We ran r2SCAN+rVV10 on Ti4Co3Cu (Pmmm) (remark: doubtful) and found that its total magnetic moment per atom is 0.22 μB/atom. When calcium iridium iron germanide (CaIrFeGe₂) (No. 22) is calculated with HSE06, the total magnetic moment per atom is 0.65 μB/atom. When Cr₂CuRuNi₂Ga₂ (No. 21) is calculated with LDA+SOC (remark: not the ground state), the total magnetic moment per atom is 0.46 μB/atom. We ran r²SCAN on palladium ruthenium fluoride (PdRuF₆) (No. 148) ((0001) biaxial strain, ε = +0.5%) (remark: doubtful: two programs disagree under PBEsol) and found that its total magnetic moment per atom is 0.00 μB/atom. We ran HSE06 on GdFe₂ intermetallic (No. 216) and found that its total magnetic moment per atom is 1.34 μB/atom. Experimentally, GdFe2 (C15 Laves (MgCu2 type), Fd-3m) has a saturation moment per atom of 1.2 μB. We ran PBEsol on Mn₃Sn intermetallic (No. 225) (remark: not the ground state) and found that its total magnetic moment per atom is 1.72 μB/atom. When Cr₃Co₆In₂Ga intermetallic (No. 71) is calculated with HSE06, the total magnetic moment per atom is 1.82 μB/atom. When Co3Al (Fm-3m) is calculated with SCAN, the total magnetic moment per atom is 1.23 μB/atom. When C15 NdIr₂ is calculated with LDA, the total magnetic moment per atom is 1.00 μB/atom. As measured, NdIr2 (Fd-3m) has a saturation moment per atom of 0.49 μB (cubic Laves). We ran optB88-vdW+SOC on Cr₂FeAl intermetallic (No. 47) ((001) biaxial strain, ε = -1.2%) (remark: doubtful: the run may have ended in a false, metastable or unconverged electronic or spin state) and found that its total magnetic moment per atom is 0.09 μB/atom. When manganese gallium sulfide (MnGa₂S₄) (No. 82) is calculated with HSE06, the total magnetic moment per atom is 0.71 μB/atom. We ran r²SCAN on D03 triiron aluminide ((001) biaxial strain, ε = +2%) and found that its total magnetic moment per atom is 1.84 μB/atom. Experimentally, unstrained Fe3Al (Fm-3m) has a saturation moment per atom of 1.3 μB. When lead scandium ruthenium oxide (PbSc₂RuO₆) (No. 146) ((0001) plane strained biaxially by +2%, remaining dimensions unchanged) is calculated with HSE06, the total magnetic moment per atom is 0.20 μB/atom. We ran PBEsol+SOC on Mn₂AlPd₉ intermetallic (No. 164) and found that its total magnetic moment per atom is 0.70 μB/atom. When vanadium(IV) selenide (VSe₂) (No. 136) is calculated with r²SCAN (remark: doubtful: it relaxed to a cell whose proportions differ from the given one's by over 8%), the total magnetic moment per atom is 0.35 μB/atom. When nickel molybdenum oxide (NiMoO₃) (No. 148) ((0001) biaxial strain, ε = -2%) is calculated with r²SCAN, the total magnetic moment per atom is 0.20 μB/atom. When magnesium manganese oxide (Mg₂Mn₃O₈) (No. 186) is calculated with HSE06, the total magnetic moment per atom is 0.69 μB/atom. When molybdenum gallium oxide (MoGaO₄) (No. 109) is calculated with LDA, the total magnetic moment per atom is 0.04 μB/atom. We ran r²SCAN on YMn₂GeSi (No. 107) and found that its total magnetic moment per atom is 0.87 μB/atom. When NiY₂SiO₆ (No. 148) is calculated with SCAN, the total magnetic moment per atom is 0.20 μB/atom. When CsVI3 (P63/mmc) is calculated with HSE06 (remark: not the ground state), the total magnetic moment per atom is 0.60 μB/atom. We ran PBEsol+SOC on VCoSb (F-43m) (at 2.5 GPa) and found that its total magnetic moment per atom is 0.33 μB/atom. Measurements on VCoSb (C1_b half-Heusler, F-43m) at ambient pressure find a saturation moment per atom of 0.06 μB. When Pt₂Fe₇ intermetallic (No. 162) is calculated with PBEsol, the total magnetic moment per atom is 2.16 μB/atom. We ran r²SCAN on cobalt silicide (Co₄Si) (No. 87) (uniaxially strained by -1.5% along [001]) and found that its total magnetic moment per atom is 1.27 μB/atom. We ran WC on Cd2Fe3Si (R-3m) and found that its total magnetic moment per atom is 1.02 μB/atom. We ran rVV10 on niobium manganese telluride (NbMnTe₄) (No. 10) and found that its total magnetic moment per atom is 0.58 μB/atom. We ran r2SCAN+rVV10 on Zr₂VSi₂Ge (No. 65) and found that its total magnetic moment per atom is 0.18 μB/atom. We ran PBEsol+SOC on Sc₄TiVCo₆ intermetallic (No. 12) (remark: doubtful: the result may owe much to the strain of another method's geometry) and found that its total magnetic moment per atom is 0.27 μB/atom. We ran r²SCAN on FeWB4 (Immm) and found that its total magnetic moment per atom is 0.64 μB/atom. When silver cadmium vanadium telluride (Ag₂CdVTe₄) (No. 121) is calculated with PBEsol+SOC, the total magnetic moment per atom is 0.13 μB/atom. We ran MS2 on calcium manganese arsenide (CaMn₂As₂) (No. 164) ((0001) biaxial strain, ε = +3%) (remark: not the ground state; doubtful: the run may have ended in a false, metastable or unconverged electronic or spin state) and found that its total magnetic moment per atom is 0.84 μB/atom. We ran PBEsol on TiPt2Se4Te2 (P-3m1) (+2% uniaxial strain along [11-20], other dimensions held) and found that its total magnetic moment per atom is 0.03 μB/atom.